r²SCAN+rVV10 gives the reaction Hf(NO3)4 → Hf(NO3)3* + NO3* at a full inhibitor layer of (dimethylamino)trimethylsilane (bound by SiMe3(NMe2) + H* → SiC3H9* + C2H7N; 2.5 per nm²) on amorphous HfO2 with 6.7 OH per nm² (1.19 nm² cell) (remark: not checked against measurements; one patch of a glass that a learned potential made; the top may be a constrained point on the way into the layer; the top of the way in, as none of the reaction's own was located) a transition-state energy referenced to the reactants at infinite separation of -0.19 eV and an inhibitor-induced shift in transition-state energy (inhibited minus uninhibited surface, each at its best site) of 2.09 eV.
r²SCAN+rVV10 gives the reaction [C4H9S]* + Mo(PhEt)2 → [C4H9S]Mo(PhEt)* + PhEt (Mo(PhEt)2 = bis(ethylbenzene)molybdenum) at a full inhibitor layer of butanethiol (bound by BuSH → C4H9S* + ½ H2; 6.1 per nm²) on clean tungsten (110) surface (1.48 nm² cell) (remark: not checked against measurements; a structure isn't fully relaxed; from a constrained structure, not a true saddle; its electronic state is in doubt) a transition-state energy referenced to the reactants at infinite separation of 9.18 eV.